Ca_i migration in GaSb (doubly positive) was studied in RPA+ on HSE06's orbitals, where its migration barrier in all three dimensions equals 1.49 eV.

Within r²SCAN on a learned potential's paths, As_i migration in hexagonal LaPdAs in P63/mmc (path: the easiest) is found to have a diffusion energy barrier of 0.48 eV.

Within HSE06, H migration by the interstitial mechanism in GaP in F-43m (zinc-blende, charge -1) is found to have an energy barrier for three-dimensional migration of 1.00 eV.

Mg vacancy hopping in monoclinic MgIrGa2 in P21/c (path: the easiest) was studied in r²SCAN on a learned potential's paths, where its diffusion energy barrier equals 1.92 eV.

Co_i migration in ZnTe (singly positive, unpaired electrons: 2) was studied in r²SCAN (remark: The search reached its limit of time before it had tried every likely hop, so a lower path is likelier than usual; this method missed its lab check), where its migration barrier in all three dimensions equals 0.35 eV.

Within HSE06, Co_i migration in polar orthorhombic HfO2 (triply positive) (remark: At the highest saddle the closed shell isn't the lowest electronic state; If the spin changes on the way, to 4 unpaired electrons, the barrier in r2SCAN could be as low as 2.86 eV; If the spin changes on the way, to 4 unpaired electrons, the barrier in HSE06 could be as low as 2.84 eV; If the spin changes on the way, to 2 unpaired electrons, the barrier in r2SCAN in the smaller cell could be as low as 3.11 eV) is found to have an energy barrier for migration along [0 0 1] of 3.80 eV.

Zn vacancy hopping in α-Zn2V2O7 (ion charge: 2, path: the easiest) was studied in HSE06 on a learned potential's paths, where its diffusion energy barrier equals 0.90 eV.

Within r²SCAN, F_i migration in corundum Al2O3 (singly positive) (remark: At the highest saddle the closed shell isn't the lowest electronic state) is found to have a migration barrier within the (0 0 1) plane of 2.00 eV and an upper bound for the barrier height of long-range 3-D migration of 2.33 eV.

Br migration by the interstitial mechanism in BN (hexagonal, charge -1) was studied in CCSD(T) embedded in RPA+ (remark: this method missed its lab check), where its migration energy within the (0 0 1) plane equals 0.18 eV.

Diffusion of the N_Si-V_Si complex in Si (net charge 0, unpaired electrons: 1) was studied in RPA+ on r²SCAN's orbitals (remark: The program warned of excitonic_instability at the lowest form or on the highest hop, so an electronic state may not be the lowest; r2SCAN's gap at that k-point is only 0.29 eV in one structure, and the RPA is unsure at small gaps; The program warned of lost_moment; this method missed its lab check), where its migration barrier in all three dimensions equals 3.42 eV.

Within RPA+ on r²SCAN's orbitals, Zn_i migration in MgO (doubly positive) (remark: this method missed its lab check) is found to have a migration barrier in all three dimensions of 0.92 eV.

W migration by the interstitial mechanism in GaN in P63mc (wurtzite, charge +3, unpaired electrons: 1) was studied in HSE06, where its migration barrier within the (0 0 1) plane equals 1.44 eV.

Al migration by the vacancy mechanism in YbPd2Al3 in P6/mmm (path: the easiest) was studied in r²SCAN on a learned potential's paths, where its diffusion energy barrier equals 0.90 eV.

O vacancy hopping in rock-salt BaO (doubly positive) was studied in RPA+ on HSE06's orbitals (remark: not checked against measurements), where its migration energy for a nearest-neighbour jump of 3.92 Å equals 1.10 eV.

Within RPA+ on r²SCAN's orbitals, Na_i migration in rhombohedral LaAlO3 (singly positive) (remark: this method missed its lab check) is found to have a migration barrier in all three dimensions of 1.21 eV.

B_i migration in zinc-blende ZnS (singly negative) was studied in r²SCAN, where its energy barrier for three-dimensional migration equals 0.70 eV.